DFT (PBEsol) gives ordered Cd0.5Hg0.5Se0.25S0.75 (C2, monoclinic) a transverse speed of sound in a polycrystal of 1.580 km/s and an elastic Debye temperature of 179.4 K.

MACE-MPA-0 (machine-learned potential) gives Ta2Ru6Al3Zn (I4mm, tetragonal) a transverse speed of sound in a polycrystal of 3.256 km/s and an elastic Debye temperature of 442.0 K.

PBE0 gives MgYInSiO6 (R3, rhombohedral) a transverse speed of sound in a polycrystal of 3.981 km/s and an elastic Debye temperature of 605.4 K.

BEEF-vdW gives Ti2HgI2Br2 (C2/m, monoclinic) (remark: doubtful: it relaxed to a cell whose proportions differ from the given one's by over 8%) a transverse speed of sound in a polycrystal of 1.173 km/s and an elastic Debye temperature of 118.7 K.

DFT (PBEsol) gives BAlPSb (R3m, rhombohedral) a transverse speed of sound in a polycrystal of 3.772 km/s and an elastic Debye temperature of 463.9 K.

DFT (PBEsol) gives LaAlTa2O8 (Imm2, orthorhombic) a transverse speed of sound in a polycrystal of 2.570 km/s and an elastic Debye temperature of 366.1 K.

MACE-MPA-0 (machine-learned potential) gives ordered Mg0.5Cd0.25Zn0.25Se (Cm, monoclinic) a transverse speed of sound in a polycrystal of 2.064 km/s and an elastic Debye temperature of 229.4 K.

DFT (PBEsol) predicts that B6N2P2SbAs (P1, triclinic) has a transverse speed of sound in a polycrystal of 4.968 km/s and an elastic Debye temperature of 719.2 K.